First-principles data

OFR2 run on Fr2LuAgI5Br [I4mm] finished: mean electron effective mass = 0.25 m_e
DFT-LDA run on TiMo2Pt [P42/mmc] (remark: doubtful: it includes the strain energy of another functional's geometry) finished: formation energy = -0.35 eV/atom
HSE run on rutile GeO2 [P42/mnm], +1.6% uniaxial strain along [001] finished: calculated band gap = 3.51 eV; vs experimental value: unstrained GeO2 (rutile, P42/mnm): band gap 4.68 eV
vdW-DF2 run on In6N2P3As [P3m1] finished: volume = 25.1 Å³/atom
r2SCAN+SOC run on Au3HgY2Mg2 [I4mm] finished: volume = 20.7 Å³/atom
r²SCAN run on Mg4Se3S [P63mc] finished: calculated band gap = 3.52 eV
GGA-PBEsol run on CdNaAgSiS4 [I-4] finished: calculated band gap = 1.44 eV
r2SCAN+rVV10 run on r-BN, at 4.5 GPa finished: lowest optical phonon at the zone centre (negative if imaginary) = 740.9 cm⁻¹, lattice thermal conductivity along the c axis at 300 K = 30.10 W/(m K); vs experimental value: BN (hexagonal, P63/mmc) at ambient pressure: thermal conductivity 1.7 W/(m K) (polycrystal, along c, 298 K, pyrolytic BN, textured)
GGA-PBEsol run on Pb2O3 [P21/c], at 16 GPa finished: lowest optical phonon at the zone centre (negative if imaginary) = 48.40 cm⁻¹
GGA-PBEsol run on RuMgO4 [Pnc2], +1.6% biaxial strain in the (001) plane (remark: without LO-TO splitting) finished: highest zone-center phonon frequency = 714 cm-1
HSEsol run on ReCaF6 [R-3], +2% biaxial strain in the (11-20) plane finished: calculated band gap = 3.84 eV
r²SCAN run on Pd3CoNb2 [C2] finished: density of states within about 0.4 eV of the Fermi level = 0.802 states/eV per atom, shear modulus (Hill average) = 64.88 GPa, Young's modulus (Hill average) = 176.4 GPa, highest zone-centre vibration of the computed cell = 249.3 cm⁻¹, Poisson's ratio (Hill average) = 0.360, longitudinal speed of sound in a polycrystal = 5.319 km/s
GW (G0W0@HSE06) run on Ruddlesden-Popper Ba2SnO4 [I4/mmm], +1% uniaxial strain along [001] finished: calculated band gap = 5.06 eV
HSE run on HgRbKTe [F-43m] finished: onset of strong absorption (10 per μm) = 2.769 eV, reflectance at 589 nm = 21.25 %, refractive index at 589 nm = 2.710, extinction coefficient at 589 nm = 0.000, refractive index at 193 nm = 1.845, extinction coefficient at 193 nm = 1.105
DFT-LDA run on InCu2LaO4 [P-3m1] finished: formation energy = -1.77 eV/atom
PET-OMat-S (machine-learned potential) run on Sc4HfCd [P4/mmm] finished: bulk modulus = 62 GPa
HSE run on Fe10SiGe [C2/m] (remark: doubtful) finished: volume = 12.3 Å³/atom
r²SCAN run on Sr3Ba3S2Se4 [C2] finished: mean distance from Ba to its 6 nearest neighbours = 3.240 Å, mean distance from Sr to its 6 nearest neighbours = 3.153 Å
r²SCAN run on In4Al2PSb5 [P3m1] (remark: without LO-TO splitting) finished: highest zone-center phonon frequency = 335 cm-1
PET-OMat-S (machine-learned potential) run on ZnHg2CdS4 [R3m] finished: elastic constant C44 = 16.57 GPa, Poisson's ratio (Hill average) = 0.344, longitudinal speed of sound in a polycrystal = 3.653 km/s, transverse speed of sound in a polycrystal = 1.782 km/s, elastic Debye temperature = 203.8 K
PET-MAD-S 1.6 (machine-learned potential) run on AlTi2 [P-62m] finished: formation energy = -0.24 eV/atom
revPBE0 run on Rb2K2CsF5 [C2/m], -3% uniaxial strain along [001] finished: calculated band gap = 8.73 eV
HSE run on Ni2ReTi3 [P4/mmm], -3% uniaxial strain along [100] (remark: without LO-TO splitting) finished: highest zone-center phonon frequency = 325 cm-1
GGA-PBEsol run on CdMgSi2Sb4 [I-4] finished: formation energy = 0.03 eV/atom
PET-OMAD-S+D3(BJ) (machine-learned potential) run on In8PAs5Sb2 [R3m] finished: formation energy = -0.07 eV/atom
SG4 run on AlAgTe2 [P-4m2] (remark: doubtful) finished: mean electronic relative permittivity = 9.517, long-wavelength refractive index (mean over directions) = 3.085
vdW-DF-cx run on Zn2AgMg [P4/mmm] finished: volume = 16.0 Å³/atom
HSE run on In5Ag [P4/mmm] finished: lowest optical phonon at the zone centre (negative if imaginary) = 15.45 cm⁻¹
PET-OMat-S (machine-learned potential) run on Al5MoNbTi [P4/mmm] finished: lowest optical phonon at the zone centre (negative if imaginary) = 114.1 cm⁻¹
rVV10 run on P [P2/m], +0.5% uniaxial strain along [010] finished: lowest optical phonon at the zone centre (negative if imaginary) = 145.1 cm⁻¹
r²SCAN run on Li2CdSiSe2STe [Cm], +2.4% biaxial strain in the (001) plane, other dimensions held (remark: without LO-TO splitting) finished: highest zone-center phonon frequency = 474 cm-1
GGA-PBEsol run on Zn3CdO4 [P-4m2], +0.5% uniaxial strain along [001] finished: energy relative to the unstrained cell = 0.049 meV/atom, uniaxial stress, positive in tension = 0.247 GPa